crystal	space group	case	theory	result
La4N2S3	Pnnm	(100) surface, ending in half a plane of S over N	r2SCAN	vertical relaxation of surface sulfur (negative towards the centre of the slab) -0.14 angstrom
KMo2O2Cl7	C2/c	(010) surface, ending in Cl (out of KCl3) over O2Cl2, 2 Mo, 2 Cl, KCl2 (out of KCl3) and KCl3	r²SCAN+U+rVV10	vertical relaxation of surface chlorine (negative towards the centre of the slab) 0.01 angstrom
Sb$_{2}$AsSe$_{2}$	C2/m	(10$\bar{1}$) facet, Sb termination above Se and As	r²SCAN+rVV10	vertical relaxation of surface antimony (negative towards the centre of the slab) -0.45 angstrom
Mo8O23	P2/c	(001) surface, ending in half a plane of O over MoO, half a plane of O and 2 O	r²SCAN+U	vertical relaxation of surface oxygen (negative towards the centre of the slab) -0.19 angstrom
barium zirconium oxide (Ba$_{4}$ZrO$_{6}$)	R$\bar{3}$c	(11$\bar{2}$0) facet, 2 Ba termination above 2 O	r2SCAN	vertical relaxation of surface barium (negative towards the centre of the slab) -0.21 angstrom
Ge2AsS2	C2/m	(401) surface, ending in S over Ge, S, As, Ge, S and Ge	r²SCAN+rVV10	vertical relaxation of surface sulfur (negative towards the centre of the slab) -0.13 angstrom
TlCl2	I41/a	(112) surface, ending in Cl over 2 Cl	r²SCAN+rVV10	vertical relaxation of surface chlorine (negative towards the centre of the slab) 0.02 angstrom
Ti$_{4}$VRh$_{3}$ intermetallic	I4/mmm	(101) facet, half a plane of V termination above Ti	r2SCAN	vertical relaxation of surface vanadium (negative towards the centre of the slab) -0.30 angstrom
YbIrIn$_{5}$ intermetallic	P4/mmm	(100) facet, half a plane of In termination above YbIrIn$_{2}$	r2SCAN	vertical relaxation of surface indium (negative towards the centre of the slab) -0.04 angstrom
alpha-ThSi2-type LaSi$_{2}$	I4$_{1}$/amd	(001) facet, Si termination above La	r2SCAN	vertical relaxation of surface silicon (negative towards the centre of the slab) -0.04 angstrom
barium scandium tungsten oxide (Ba$_{3}$Sc$_{2}$WO$_{9}$)	P$\bar{3}$m1	(10$\bar{1}$0) facet, half a plane of O termination above BaSc	r2SCAN	vertical relaxation of surface oxygen (negative towards the centre of the slab) 0.33 angstrom
Mo2NiB2	Immm	(112) surface, ending in B over Mo	r2SCAN	vertical relaxation of surface boron (negative towards the centre of the slab) -0.08 angstrom
barium copper sulfide (BaCuS$_{3}$)	P2$_{1}$	(001) facet, S termination above S and Ba	r²SCAN+rVV10	vertical relaxation of surface sulfur (negative towards the centre of the slab) 0.01 angstrom
YNiAl$_{3}$ intermetallic	Pnma	(001) facet, Y termination above Al	r2SCAN	vertical relaxation of surface yttrium (negative towards the centre of the slab) -0.27 angstrom
ScNiB4	Pbam	(010) surface, ending in B over B and Sc	r2SCAN	vertical relaxation of surface boron (negative towards the centre of the slab) -0.02 angstrom
FeAl$_{2}$ intermetallic	Fddd	(001) facet, FeAl$_{2}$ termination above FeAl$_{2}$	r2SCAN	vertical relaxation of surface iron (negative towards the centre of the slab) -0.02 angstrom; vertical relaxation of surface aluminum (negative towards the centre of the slab) 0.13 angstrom